DFT-r2SCAN run on V2Cr3Si3 (Ibam) finished: V 3d PDOS at EF (states/eV/V atom) = 0.88, Cr 3d PDOS at EF (states/eV/Cr atom) = 0.73, Si 3p PDOS at EF (states/eV/Si atom) = 0.12